The (10-10) surface of AuBi (space group P63/mmc) (4.0 Å film) was studied in HSE06, where its density of states within about 0.2 eV of the Fermi level equals 0.215 states/eV per atom. Zr_Co^0 in In3Co2Zr3 (space group P31m) (24-site supercell) was studied in HSEsol, where its density of states within about 0.4 eV of the Fermi level equals 0.498 states/eV per atom. Within HSE06, N_O in RhMnAsO (space group P4/nmm) (1/8 substitution) is found to have a density of states within about 0.4 eV of the Fermi level of 0.147 states/eV per atom, a net spin moment of the cell of 0.022 μB and a largest spin moment on one atom of 4.153 μB. In6CuCo2Ni6 (space group R-3) was studied in PBEsol+DMFT, where its largest lasting moment of a d shell in the paramagnet equals 1.760 μB and its largest instantaneous moment of a d shell equals 1.924 μB. The (110) face of InPdPtSc (space group F-43m) (4.6 Å thick layer) was studied in BLYP, where its work function equals 3.34 eV. Within SCAN+rVV10, a (100) thin film of CrTa4 (thickness ≈ 7 Å, indexed as {210} in the underlying cubic cell, Hf substituted for the outermost Ta) is found to have a density of states within about 0.2 eV of the Fermi level of 1.253 states/eV per atom. A nanosheet of BiZnMg (space group C2/m) (2 layers thick) was studied in rVV10, where its density of states within about 0.2 eV of the Fermi level equals 0.273 states/eV per atom. Within r2SCAN, the (001) surface of Pt7Ag4 (space group C2/m) (20.1 Å film) is found to have a work function of 5.46 eV.